Computed values

When nitrogen substituting for oxygen together with added hydrogen near the amorphous Al2O3/amorphous InGaZn4O7 interface (6.4 Å into the a-InGaZn4O7 from interface 1) is calculated with r2SCAN (remark: one site in one model; a metastable level in HSE06; the glass itself may hold the carrier; includes a wider rearrangement of the stack; the same calculation in HSE06 missed its lab check), the thermodynamic transition level ε(+5/+4) relative to the valence band maximum of amorphous InGaZn4O7 is 0.34 eV and the thermodynamic transition level ε(+4/+3) relative to the valence band maximum of amorphous InGaZn4O7 is 0.11 eV.

When oxygen interstitial near the heterointerface of an amorphous HfO2 film on amorphous InGaZn4O7 (interface 2, 0.3 Å deep in a-HfO2, charge +2 bonded to 1 O, charge -2 bonded to 1 Hf + 1 In + 1 Zn) is calculated with HSE06 (remark: one site in one model; includes a wider rearrangement of the stack; the defect moves or rebonds away from this site; not converged with the cell's size; its depth differs with its charge; this method missed its lab check), the thermodynamic transition level ε(+1/0) relative to the valence band maximum of amorphous InGaZn4O7 is 1.67 eV, the trap level (+1/0) below EC of a-InGaZn4O7 is 0.81 eV, the thermodynamic transition level ε(+1/0) relative to the valence band maximum of amorphous HfO2 is 1.68 eV and the trap level (+1/0) below EC of a-HfO2 is 3.88 eV.